DFT (PBEsol) run on Cd2Hg2Te3S (P1), -2% uniaxial strain along [001] (remark: doubtful: it relaxed to a cell whose proportions differ from the given one's by over 8%) finished: V/N = 31.8 Å^3/atom
DFT (PBEsol) run on PuGa2 (P6/mmm), (11-20)-plane biaxial strain: +0.75% finished: strain along the (11-20) plane normal = -0.532 %